Calculated properties

* amorphous SiO2 surface with 1.4 free OH/nm², etch step (*O)3Si(OH) + HF(g) → (*O)3SiF + H2O(g) (HF replacing OH), scission of the 1.62 Å bond at the Si with starting Si-O bonds of 1.62, 1.64, 1.64 and 1.66 Å, in-plane cell area 1.45 nm²: transition-state theory on rev-vdW-DF2//r2SCAN+rVV10 (remark: r2SCAN+rVV10 missed its lab check on barriers; one patch of a glass that a learned potential made; one site of one small amorphous model; other bonds change too; the surface is metastable, as it has a lower form) common logarithm of the rate coefficient in s⁻¹ for crossing the barrier from the adsorbed state at 25 °C -6.6, common logarithm of the rate coefficient in s⁻¹ for crossing the barrier from the adsorbed state at 250 °C 1.4, common logarithm of the rate coefficient in s⁻¹ for crossing the barrier from the adsorbed state at 600 °C 5.5